At the transition-state theory on r2SCAN+rVV10 level, the reaction Si-CH3 + HF → Si-F + CH4 of one molecule with one Si-CH3 bond in organosilicate glass (SiCOH) in porous form (methyl:Si = 2:3, cell formula Si$_{27}$C$_{18}$O$_{45}$H$_{54}$) (single site chosen for a low-energy product: bond length 1.84 Å, Si under attack with 3 O and 1 C neighbors, departing C with 3 H and 1 Si neighbors and angles to the bond of 109°, 111° and 113°) (remark: not checked against measurements; the glass is a bond-switching model; no tunnelling or back reaction) shows a log10 of the prefactor in s⁻¹ (including the zero-point term, 25 °C) of 13.7, a log10 of the rate constant in s⁻¹ (once the molecule is beside the bond, 400 °C) of 0.9, a log10 of the rate per bond in s⁻¹ (in equilibrium with the gas at 1 bar, 400 °C) of -4.9, a log10 of the prefactor in s⁻¹ (including the zero-point term, 400 °C) of 12.8, a log10 of the rate constant in s⁻¹ (once the molecule is beside the bond, 900 °C) of 5.7 and a log10 of the rate per bond in s⁻¹ (in equilibrium with the gas at 1 bar, 900 °C) of -0.5. At the r²SCAN level, a complex of oxygen at an interstitial site and carbon at an interstitial site (O$_\text{i}$–C$_\text{i}$) in diamond cubic Si (net charge 0 e) (remark: such values missed their lab check; one k-point can split like atoms by about 0.3 eV; the frozen core may make Si's shifts 10 to 20% too large) shows an initial-state Si 2p binding-energy shift from the perfect crystal (one atom 1.2 Å from the defect's centre) of 0.50 eV, an initial-state Si 2p binding-energy shift from the perfect crystal (one atom 1.3 Å from the defect's centre) of 0.54 eV, an initial-state Si 2p binding-energy shift from the perfect crystal (one atom 3.0 Å from the defect's centre, the lower in value of 2 sorts there) of -0.32 eV, an initial-state Si 2p binding-energy shift from the perfect crystal (one atom 3.0 Å from the defect's centre, the higher in value of 2 sorts there) of 1.02 eV, an initial-state Si 2p binding-energy shift from the perfect crystal (mean over 4 atoms 3.1 Å from the defect's centre) of -0.21 eV and an initial-state Si 2p binding-energy shift from the perfect crystal (mean over 2 atoms 4.1 Å from the defect's centre) of -0.06 eV. At the r²SCAN level, fluorine incorporated in place of oxygen in an amorphous oxide of In, Ga and Zn in the atomic ratio 2:1:1 (O site, first-shell In at 2.10, 2.17, 2.19 and 2.38 Å in the undefected cell) (remark: a learned potential made the glass; not checked against measurements; one site in one model; in a larger cell the conduction band may take its electrons; the ion has left its site, so it's more like an interstitial near a neutral vacancy) shows a transition level below conduction band (+1/-1) of -0.86 eV. According to r2SCAN on HSE06 geometries, a complex of a nitrogen substitutional on oxygen and a gallium substitutional on silicon (NO–GaSi) in alpha-quartz SiO$_2$ [P3$_2$21] (charge 0, spin 1, about C1 symmetry, nucleus: O with 2 Si at 1.59 to 1.62 Å, 2.63 Å from the atom with the most spin) (remark: in a test radical the isotropic part was over 25% off the all-electron value) has an isotropic ¹⁷O hyperfine coupling a of -9.08 MHz and an axial ¹⁷O hyperfine coupling b (A∥ = a + 2b) of -3.06 MHz. According to LAK + Boltzmann transport, CsCl-type RuAl(110) exposed to 8.0 oxygen atoms per nm², deposited randomly, post-deposition annealed (mean of 2 realizations, slab cross-section 101 Å²) (remark: the same calculation in r2SCAN missed its lab check on pure metals) has a diffuseness 1 - p of electron scattering (share of drift momentum lost, 0 if specular) of 0.756, an added resistivity times thickness per surface of a thick film (averaged over current directions) of 8.28 μΩ cm nm, an added resistivity times thickness per surface of a thick film (current along [001]) of 4.31 μΩ cm nm and an added resistivity times thickness per surface of a thick film (current along [1-10]) of 12.24 μΩ cm nm. According to PBE0-D3(BJ)//ωB97X-D3(BJ), the appearance of H⁺ from gaseous GeHCl under electron impact (co-products: GeCl + 2 e⁻) (remark: not checked against measurements) has a thermochemical threshold energy at 0 K of 16.31 eV. At the r2SCAN on HSE06 geometries level, a complex of hydrogen at an interstitial site and a boron substitutional on silicon (H$_\text{i}$–B$_\text{Si}$) in 4H-SiC [P6$_3$mc] (4H polytype, charge -1, spin 1/2, on the hexagonal site of Si, about C3v symmetry, nucleus: B with 3 C at 1.66 to 1.67 Å and 1 H at 1.71 Å, part of the defect and with the most spin) (remark: in a test radical the isotropic part was over 25% off the all-electron value) shows an isotropic ¹¹B hyperfine coupling a of 81.2 MHz and an axial ¹¹B hyperfine coupling b (A∥ = a + 2b) of 25.6 MHz. At the HISS level, interstitial Li in monoclinic HfO2 [P21/c] (net spin 1 μB at charge 0 and 0 μB at charge -1) (remark: one charge is never the lowest (negative U); the host also self-traps holes; such values missed their lab check) shows a vertical emission energy if radiative (hole capture at charge -1) of 5.22 eV. At the ωB97M-V//r2SCAN+rVV10 level, ClF3 adsorbed on hydroxylated α-Al2O3(0001), with 15.3 bridging OH per nm² (coverage 0.73 per nm², intact) (remark: not checked against measurements) shows an adsorption energy (negative if bound) of -0.79 eV. According to scalar-relativistic r2SCAN, an isolated pair of neutral N and Ne atoms (lowest electronic state found, classical scattering by the repulsive part of the potential, N striking Ne at rest, by laboratory energy) (remark: not checked against measurements) has a nuclear stopping cross section (at 169 eV) of 117 eV Å², a nuclear stopping cross section (at 508 eV) of 188 eV Å², a nuclear stopping cross section (at 1694 eV) of 264 eV Å² and a nuclear stopping cross section (at 5082 eV) of 274 eV Å². At the r2SCAN-D4//ωB97X-D3(BJ) level, the unimolecular gas-phase decomposition of W(C$_2$H$_4$)(CO)$_5$ to W(CO)$_5$ + C$_2$H$_4$ (remark: not checked against measurements) shows a bond dissociation energy at 0 K of 1.44 eV. At the rev-vdW-DF2//r2SCAN+rVV10 level, the reaction [C5H4N]* + HfI4 → I* + [C5H4N]HfI3* at a full inhibitor layer of pyridine (bound by pyridine → C5H4N* + ½ H2; 4.7 per nm²) on clean (111) facet of Cu (lateral cell area: 1.48 nm²) (remark: not checked against measurements; a surface atom is drawn up, over an unknown barrier) shows a reaction energy (from the separated reactants to the adsorbed products) of 0.96 eV. At the optB88-vdW//r2SCAN+rVV10 level, the reaction [C8H17S]* + Mo(CO)6 → [C8H17S]Mo(CO)5* + CO at a full inhibitor layer of 1-octanethiol (bound by OctSH → C8H17S* + ½ H2; 5.9 per nm²) on bare Mo(110) (1.54 nm² cell) (remark: not checked against measurements; a higher saddle may lie on the way; from a constrained structure, not a true saddle; the top may be a constrained point on the way into the layer) shows a transition-state energy (relative to the separated reactants) of 3.52 eV. According to r2SCAN ΔSCF, a hafnium substitutional on titanium (HfTi) in tetragonal SrTiO$_3$ (charge 0, atom: O with 1 Ti at 1.93 Å, 1 Hf at 2.03 Å and 4 Sr at 2.65 to 2.95 Å, 2.0 Å from the defect) (remark: such values missed their lab check) has a core-level O 1s binding-energy shift (relative to the same site in the perfect crystal) of 0.15 eV, a core-level O 1s binding-energy shift (relative to the mean over O's sites in the perfect crystal) of 0.16 eV, an initial-state part of the O 1s shift (relative to the same site in the perfect crystal) of -0.06 eV and a final-state (screening) part of the O 1s shift (relative to the same site in the perfect crystal) of 0.21 eV. According to rev-vdW-DF2, MoBr$_3$* on Si-terminated Mo$_3$Si(110) (remark: this method missed its lab check) has an adsorption energy (negative if bound) of -4.62 eV and a formation energy (against Mo(s), HBr(g) and H2(g)) of -3.75 eV. According to GGA-PBEsol, P6_3mc ZnO (ε = +2% (biaxial), (0001) film, collective wurtzite-to-wurtzite inversion via the layered-hexagonal geometry) has a spontaneous polarization (half the charge switched along c) of 77.3 μC/cm².